Computed values

Task: estimate the r²SCAN result for an Au-on-Si substitution (AuSi) in 4H-silicon carbide (P6_3mc) (lowest-energy structure taken separately for each charge) (remark: not checked against measurements).
Answer: minimum principal component of the elastic dipole tensor, charge state -1, Fermi level at the valence band maximum (positive for expansion) 8.9 eV, second-largest principal value of the elastic dipole tensor P_ij at q = -1 with the Fermi level at the valence band edge (positive sign for expansion) 8.9 eV and largest elastic dipole eigenvalue at charge -1, Fermi energy at the valence-band maximum (positive if the lattice expands) 22.5 eV

Q: What does HSE give for interstitial H next to interstitial O in diamond cubic Si (Fd-3m) (in its lowest form at each charge)?
A: The minimum principal component of the elastic dipole tensor, charge state -1, Fermi level at the valence band maximum (positive for expansion) is 4.2 eV, the second-largest principal value of the elastic dipole tensor P_ij at q = -1 with the Fermi level at the valence band edge (positive sign for expansion) is 4.2 eV and the largest elastic dipole eigenvalue at charge -1, Fermi energy at the valence-band maximum (positive if the lattice expands) is 13.2 eV.

Task: estimate the r²SCAN result for a N vacancy next to a P-on-N substitution (VN–PN) in cubic boron nitride (lowest-energy structure on the migration pathway) (remark: not checked against measurements).
Answer: minimum principal component of the elastic dipole tensor, charge state +1, Fermi level at the valence band maximum (positive for expansion) 10.2 eV, second-largest principal value of the elastic dipole tensor P_ij at q = +1 with the Fermi level at the valence band edge (positive sign for expansion) 28.4 eV and largest elastic dipole eigenvalue at charge +1, Fermi energy at the valence-band maximum (positive if the lattice expands) 30.2 eV

Task: estimate the HSE result for an Au-on-Mg substitution (AuMg) in magnesium oxide (Fm-3m) (lowest-energy structure taken separately for each charge) (remark: the supercell may bias an open shell's anisotropy; not checked against measurements).
Answer: minimum principal component of the elastic dipole tensor for q = 0 (positive = expansive) 7.2 eV, P_2 (q = 0), elastic dipole tensor eigenvalue with P_1 ≤ P_2 ≤ P_3 (positive for expansion) 7.2 eV and largest eigenvalue of the defect force-dipole tensor at charge 0 (positive when the defect expands the lattice) 17.2 eV

Q: What does HSE give for an Ag interstitial defect (Ag_i) in carbon (Fd-3m) (lowest-energy structure on the migration pathway) (remark: a rival form or path lies close; the same calculation in r2SCAN missed its lab check)?
A: The minimum principal component of the elastic dipole tensor for q = 0 (positive = expansive) is 48.0 eV, the P_2 (q = 0), elastic dipole tensor eigenvalue with P_1 ≤ P_2 ≤ P_3 (positive for expansion) is 52.8 eV and the largest eigenvalue of the defect force-dipole tensor at charge 0 (positive when the defect expands the lattice) is 102.0 eV.

Q: What does DD-r²SCAN give for a Re-on-Hf substitution (ReHf) in monoclinic hafnium oxide (lowest-energy structure taken separately for each charge) (remark: the supercell may bias an open shell's anisotropy; not checked against measurements)?
A: The minimum principal component of the elastic dipole tensor, charge state +1, Fermi level at the valence band maximum (positive for expansion) is -10.1 eV, the second-largest principal value of the elastic dipole tensor P_ij at q = +1 with the Fermi level at the valence band edge (positive sign for expansion) is -7.4 eV and the largest elastic dipole eigenvalue at charge +1, Fermi energy at the valence-band maximum (positive if the lattice expands) is -5.2 eV.

Q: What does HSE give for a H interstitial defect next to a P vacancy (H_i–V_P) in zinc-blende indium phosphide (lowest-energy structure taken separately for each charge)?
A: The minimum principal component of the elastic dipole tensor, charge state +2, Fermi level at the valence band maximum (positive for expansion) is 4.9 eV, the second-largest principal value of the elastic dipole tensor P_ij at q = +2 with the Fermi level at the valence band edge (positive sign for expansion) is 6.4 eV and the largest elastic dipole eigenvalue at charge +2, Fermi energy at the valence-band maximum (positive if the lattice expands) is 6.4 eV.

Q: What does HSE give for a Re-on-Ga substitution (ReGa) in IGZO (P2/m) (ordered cations, ground-state configuration in each charge state) (remark: the supercell may bias an open shell's anisotropy; not checked against measurements)?
A: The minimum principal component of the elastic dipole tensor, charge state +3, Fermi level at the valence band maximum (positive for expansion) is 9.3 eV, the second-largest principal value of the elastic dipole tensor P_ij at q = +3 with the Fermi level at the valence band edge (positive sign for expansion) is 13.2 eV and the largest elastic dipole eigenvalue at charge +3, Fermi energy at the valence-band maximum (positive if the lattice expands) is 23.1 eV.